DFT results

## Sr2Cd11C13N26 (P-1), far pair
HSE06 results
shortest distance between the two Sr atoms: 5.331 Å